First-principles data

According to rev-vdW-DF2//r2SCAN+rVV10, the reaction HfCp(OMe)3 → Hf(OMe)3* + C5H5* (HfCp(OMe)3 = (cyclopentadienyl)trimethoxohafnium) at a full inhibitor layer of butanethiol (bound by BuSH → C4H9S* + ½ H2; 6.1 per nm²) on bare Cu(111) (1.48 nm² cell) (remark: not checked against measurements; a structure isn't fully relaxed; a surface atom is drawn up, over an unknown barrier; from a constrained structure, not a true saddle; its electronic state is in doubt) has an apparent activation energy relative to the separated reactants of 3.77 eV, a transition-state energy relative to the adsorbed state of 4.16 eV and a shift of the transition-state energy by the inhibitor, inhibited less uninhibited surface, each at its best site of 3.79 eV.

At the rev-vdW-DF2//r2SCAN+rVV10 level, Si3H8 adsorbed on non-crystalline HfO2 with 6.7 surface OH groups per square nanometer (A = 1.19 nm² per cell) (remark: not checked against measurements; one patch of a glass that a learned potential made) shows an energy change on adsorption of the intact molecule (negative if bound) of -0.65 eV.